DFT results

compound  case  functional  remark  result
amorphous oxide with a metal composition of In:Ga:Zn = 2:1:2  In atom (bonded to 6 O; 3.92 Å from the defect) at interstitial H (charge -1; as H on metal; nearest metals In at 1.9 Å, In at 2.0 Å, Zn at 3.1 Å, Zn at 3.2 Å and In at 3.3 Å)  HSE06 on r2SCAN geometries  such values missed their lab check, which had only other elements; a learned potential made the glass; the structure isn't a minimum in HSE06; usually not the lowest form at this charge; the sign means little, as η is near 1  indium-115 quadrupolar coupling C_Q -158 MHz
Cl-doped (10-13)[1-210] symmetric tilt GB in hcp Ru  substituted for Ru where the boundary is most open, one solute atom per 0.67 nm² of grain boundary  r2SCAN  this method missed its lab check  energy of the segregated solute minus that of the solute on a substitutional site in bulk Ru -0.84 eV
decomposition step of surface-bound cyclic C(CCH2)CHCH(O)CHCHCH to cyclic C(CCH)CHCH(O)CHCHCH plus adsorbed H on Mo(111)  -  RPBE//rev-vdW-DF2  not checked against measurements  ΔE_rxn (species adsorbed separately) -0.20 eV
α-AlF3(01-12) at its fivefold-coordinated site  reaction Al* + F* + Hhfac(g) → Al(hfac)* + HF(g) at a top Al atom (originally bonded to 5 F), lateral cell area of 1.92 nm²  rev-vdW-DF2//r2SCAN+rVV10  not checked against measurements  reaction energy of the ligand uptake step -0.86 eV